{"formula": "CSn2Y4", "sg": "I4/mmm", "case": "(0 0 1)-oriented surface, sites: 1", "xc": "RPA, on RPBE's structures", "H adsorption energy (RPA) [eV]": 0.43, "CO adsorption energy (RPA) [eV]": -0.44, "RPA adsorption energy of H relative to that of CO [eV]": 0.86}
{"formula": "AlHgInSe4", "sg": "I-4", "case": "(1 0 1)-oriented surface", "xc": "r2SCAN+rVV10", "remark": "may be polar", "specific surface energy [J/m²]": 0.50}
{"formula": "Fe3Ge", "sg": "Fm-3m", "case": "(3 3 1)-oriented surface", "xc": "r2SCAN meta-GGA", "remark": "perhaps lowered by a distortion", "specific surface energy [J/m²]": 1.67}
{"formula": "PtSnZr6", "sg": "Pm-3", "case": "(2 1 1)-oriented surface", "xc": "r2SCAN meta-GGA", "vacuum work function [eV]": 3.63}